Computed values

Q: What does r²SCAN give for an intermetallic Ru$_3$CoAl$_4$(100) slab (I4/mmm) (4.2 Å film)?
A: The net magnetic moment is 0.35 μB/atom.

Task: estimate the HSE result for Ti2ZrMoSeS7 (Cm).
Answer: net magnetic moment 0.17 μB/atom